Simulation summary

- magnesium nickel silicide (Mg6Ni16Si7) (Fm-3m): DFT (r2SCAN) volume-specific absorption cross-section σ_abs/V of a small sphere in H₂O (400–700 nm) 23 μm²/μm³, volume-specific absorption cross-section σ_abs/V of a small sphere in H₂O (700–1350 nm) 4.4 μm²/μm³
- intermetallic Ni4PdAl5 (P4/mmm): DFT (r2SCAN) volume-specific absorption cross-section σ_abs/V of a small sphere in H₂O (400–700 nm) 21 μm²/μm³, volume-specific absorption cross-section σ_abs/V of a small sphere in H₂O (700–1350 nm) 8.6 μm²/μm³
- BaAg10In2 (Fmmm): DFT (r2SCAN) volume-specific absorption cross-section σ_abs/V of a small sphere in H₂O (400–700 nm) 23 μm²/μm³, volume-specific absorption cross-section σ_abs/V of a small sphere in H₂O (700–1350 nm) 2.5 μm²/μm³
- gold zirconium sulfide (AuZr4S8) (F-43m): DFT (r2SCAN) volume-specific absorption cross-section σ_abs/V of a small sphere in H₂O (400–700 nm) 12 μm²/μm³, volume-specific absorption cross-section σ_abs/V of a small sphere in H₂O (700–1350 nm) 2.1 μm²/μm³